First-principles data

Compound & Case & Functional & Remark & Result \\
\hline
a-InGaZnO4 obtained at a quenching rate of 270 K ps⁻¹ & Ga atom (neighbours O at 1.85, 1.91, 1.96 and 2.06 Å; H at 1.67 Å; nearest metal Zn at 3.05 Å; 1.67 Å from the defect) at interstitial H (charge -1; as H on metal; nearest metals Ga at 1.7 Å, In at 2.3 Å, Ga at 2.5 Å, Ga at 2.6 Å and Zn at 3.1 Å) & HSE06 on r²SCAN geometries & such values missed their lab check; a learned potential made the glass; usually not the lowest form at this charge; the sign means little, as η is near 1 & ⁷¹Ga quadrupolar coupling constant C_Q 11.6 MHz; EFG asymmetry parameter η 0.92 \\
amorphous ternary oxide containing indium and gallium in a mole ratio of 1 to 5 & Ga atom (bonded to 4 O at 1.80 to 1.89 Å), defect-free, melt-quenched sample 2 & HSE06 on r²SCAN geometries & such values missed their lab check; a learned potential made the glass & ⁷¹Ga quadrupolar coupling constant C_Q -18.6 MHz \\
amorphous ternary oxide containing indium and gallium in a mole ratio of 3 to 1 & Ga atom (with a share of the trapped electrons; neighbours O at 1.85, 1.87 and 1.97 Å; nearest metal Ga at 2.97 Å; 1.62 Å from the defect) at an O vacancy (charge 0; the missing O was bonded to 2 In and 1 Ga; nearest metals Ga at 1.6 Å, In at 2.0 Å, In at 2.2 Å, Ga at 3.0 Å and In at 3.5 Å) & LAK on r²SCAN geometries & such values missed their lab check; a learned potential made the glass & ⁷¹Ga quadrupolar coupling constant C_Q 15.9 MHz; EFG asymmetry parameter η 0.46 \\
a-InGaZnO (In:Ga:Zn = 4:2:3) & Ga atom (bonded to 5 O at 1.89 to 2.10 Å), defect-free, melt-quenched sample 5 & DFT (r2SCAN) & such values missed their lab check; a learned potential made the glass; the sign means little, as η is near 1 & ⁷¹Ga quadrupolar coupling constant C_Q 8.6 MHz; EFG asymmetry parameter η 0.96 \\
a-InGaZnO (In:Ga:Zn = 1:3:6) & Ga atom (neighbours O at 1.87, 1.94 and 1.94 Å; H at 1.59 Å; nearest metal Zn at 2.81 Å; 1.59 Å from the defect) at interstitial H (charge -1; as H on metal; nearest metals Ga at 1.6 Å, Ga at 2.3 Å, Zn at 2.6 Å, Zn at 3.1 Å and Zn at 3.3 Å) & LAK on r²SCAN geometries & such values missed their lab check; a learned potential made the glass; usually not the lowest form at this charge & ⁷¹Ga quadrupolar coupling constant C_Q 22.1 MHz; EFG asymmetry parameter η 0.14 \\
Ga2O3 in the amorphous phase & Ga atom (bonded to 5 O; to 4 O without the defect; 2.80 Å from the defect) at interstitial H (charge +1; as a hydroxyl; nearest metals Ga at 2.4 Å, Ga at 2.5 Å, Ga at 2.5 Å, Ga at 2.7 Å and Ga at 2.8 Å) & HSE06 on r²SCAN geometries & such values missed their lab check; a learned potential made the glass; the sign means little, as η is near 1 & ⁷¹Ga quadrupolar coupling constant C_Q 13.4 MHz \\
amorphous In-Ga-Zn oxide (In:Ga:Zn = 1:3:2) & Ga atom (bonded to 4 O at 1.83 to 1.93 Å), defect-free, quenched sample 2 & r²SCAN with semicore states & such values missed their lab check; a learned potential made the glass & ⁷¹Ga quadrupolar coupling constant C_Q 18.7 MHz \\
amorphous ternary oxide containing gallium and zinc in a mole ratio of 5 to 1 & Ga atom (bonded to 5 O; to 4 O without the defect; 2.56 Å from the defect) at interstitial H (charge -1; as a hydroxyl; nearest metals Ga at 2.6 Å, Zn at 2.7 Å, Ga at 3.1 Å, Ga at 3.2 Å and Ga at 3.3 Å) & DFT (r2SCAN) & such values missed their lab check; a learned potential made the glass; metals trap two of the electrons, and in HSE06 such forms are almost never as stable as charge +1; includes a lasting rearrangement of the glass & ⁷¹Ga quadrupolar coupling constant C_Q 9.1 MHz; EFG asymmetry parameter η 0.89 \\